Computed values

When SrCe4S8 in C2/m is calculated with HSE, the calculated band gap is 1.11 eV.
We ran r²SCAN+U on BaGd2CoO5 in Immm and found that its bulk over shear modulus is 2.11, its longitudinal sound speed is 5.41 km/s, its transverse sound speed is 2.92 km/s, its mean sound speed is 3.26 km/s, its Debye temperature is 400 K and its minimum lattice thermal conductivity is 1.1 W/(m K).
We ran r²SCAN on Zr3O in R-3c and found that its shear modulus is 63.8 GPa, its Young's modulus is 166 GPa, its Poisson ratio is 0.30, its density is 6.69 g/cm³, its hydrostatic bulk modulus is 140 GPa and its universal anisotropy index is 0.49.
When Y2MnSnO6 in R3 is calculated with r²SCAN+U, the nearest neighbours (Sn–O) is 2.05 Å, the nearest neighbours (Mn–O) is 2.12 Å and the nearest neighbours (Y–O) is 2.22 Å.
We ran r²SCAN on RbNa2SnF8 in P2/m and found that its magnetic moment is 0.00 μB per atom.
We ran r²SCAN+SOC on C4H3KN2O2S in P2/c and found that its r2SCAN gap with the coupling is 3.40 eV.
We ran r²SCAN+rVV10 on Y2GeBr2 in P-3m1 and found that its electron effective mass is 0.33 electron masses.
When Ta4NbMo3 in Pmmm is calculated with r²SCAN, the width of hyperbolic range is 0.00 eV and the mean interband ε2 from 800 to 2500 nm is 33.